Simulation summary

Formula & Case & Method & Remark & Result \\
\hline
reaction Al(CH3CH(CH2)CH3)3* → Al(CH3CH(CH2)CH3)2* + CH3CH(CH2)CH3* on Al/Ni-terminated NiAl(110) precovered with 1.2 iPr-dad per nm² & 1.64 nm² cell, iPr-dad: 1,4-diisopropyl-1,4-diazabutadiene & rev-vdW-DF2 & this method missed its lab check on clean surfaces' barriers & activation barrier from the adsorbed reactant 0.27 eV \\
reaction Ru(C2H4)Cp(CO)2* → RuCp(CO)2* + C2H4* on Ru(0001) & - & rev-vdW-DF2 & this method missed its lab check; a ligand is bound by another atom than usual; an adsorbate's ring lies on the surface, and has nearly left its metal; the path may rise further; only an estimate, as no saddle converged & activation barrier from the adsorbed reactant 0.54 eV \\
the reaction Cu(CF2C(O)CHC(CF3)O)(hfac)* → Cu(CF2C(O)CHC(CF3)O)* + hfac* on Al/Cu-terminated η2-CuAl(001) (axes b < c < a) & hfac: hexafluoroacetylacetonate & RPBE//rev-vdW-DF2 & only an estimate, as no saddle converged; further bonds break past the saddle; the top lies below the separated reactants or products & activation barrier from the adsorbed reactant -0.03 eV \\
reaction Rh(acac)(cod)* → Rh(cyclo[CH2CH2CHCHCH2CHCHCH])(acac)* + H* on Rh(211) precovered with 4.5 Si per nm² & 1.78 nm² cell, acac: acetylacetonate, cod: 1,5-cyclooctadiene & RPBE//rev-vdW-DF2 & - & activation barrier from the adsorbed reactant 1.65 eV; energy of the transition state relative to the gas-phase reactant 1.45 eV \\
splitting of Ir(CH2CHCH2)(CO)3* into Ir(CH2CHCH2)(CO)2* and CO* on the (111) face of iridium with preadsorbed oxygen at 7.4 × 10¹⁴ cm⁻² & surface cell area 1.61 nm² & r2SCAN+rVV10//rev-vdW-DF2 & the same calculation in rev-vdW-DF2 missed its lab check on clean surfaces' barriers; a ligand is bound by another atom than usual; an adsorbed state may be short-lived & activation barrier from the adsorbed reactant 0.07 eV \\
reaction Al(acac)I* → Al(acac)* + I* on Al-terminated Ni2Al3(10-11) & acac: acetylacetonate & optB88-vdW//rev-vdW-DF2 & the same calculation in rev-vdW-DF2 missed its lab check; the saddle is mainly another motion than the bond's breaking & activation barrier from the adsorbed reactant 0.56 eV \\
reaction Al(N(CH3)2)* → Al* + N(CH3)2* on Al/Rh-terminated RhAl(110) precovered with 15.8 Al per nm² & surface cell area 1.01 nm² & optB88-vdW//rev-vdW-DF2 & the same calculation in rev-vdW-DF2 missed its lab check on clean surfaces' barriers; the surface itself rearranges & activation barrier from the adsorbed reactant 0.45 eV; reverse activation barrier from the separately adsorbed products 0.15 eV; energy of the transition state less that on the clean surface, both relative to the gas 0.19 eV \\
NiCl2* → NiCl* + Cl* on a NiSi(111) slab (Ni/Si-terminated) with a preadsorbed Cl coverage of 6.9 nm⁻² & surface cell area 1.16 nm² & RPBE//rev-vdW-DF2 & the layer rearranges into a higher form than its reference, and a lower one may exist; the saddle has no imaginary mode on a rigid slab & activation barrier from the adsorbed reactant 0.57 eV; reverse activation barrier from the separately adsorbed products 1.30 eV \\
CH3F* → CH3* + F* on Pt(111) & - & optB88-vdW//rev-vdW-DF2 & the same calculation in rev-vdW-DF2 missed its lab check & activation barrier from the adsorbed reactant 1.75 eV; energy of the transition state relative to the gas-phase reactant 1.47 eV \\
reaction MoCl4* → MoCl3* + Cl* on Si-terminated Mo3Si(110) precovered with 7.4 Cl per nm² & surface cell area 1.35 nm² & RPBE//rev-vdW-DF2 & the layer rearranges into a higher form than its reference, and a lower one may exist; the reactant is unbound in this method, so this means little & activation barrier from the adsorbed reactant 0.32 eV \\
reaction NO* → N* + O* on Si/Ti-terminated C54-TiSi2(131) (axes a < b < c) & - & optB88-vdW//rev-vdW-DF2 & the same calculation in rev-vdW-DF2 missed its lab check & activation barrier from the adsorbed reactant 0.31 eV \\
decomposition of surface-bound CNH to surface-bound CN and H on Si-terminated IrSi(011) (b < a < c) bearing an Si precoverage of 15.3 per nm² & surface cell area 1.57 nm² & optB88-vdW//rev-vdW-DF2 & the same calculation in rev-vdW-DF2 missed its lab check on clean surfaces' barriers; the surface itself rearranges; an adsorbed state may be short-lived; the barrier may be far too high, as the path may not begin at the reactant's lowest pose; the layer is metastable & activation barrier from the adsorbed reactant 1.12 eV \\